Calculated properties

With PET-OMAD-S (machine-learned potential), we obtain for In<sub>2</sub>Si<sub>2</sub>O<sub>7</sub> (indium disilicate) (C2/m, monoclinic) (-1.6% uniaxial strain parallel to [001]) an energy relative to the unstrained cell of 1.296 meV/atom and a uniaxial stress, positive in tension of -2.131 GPa.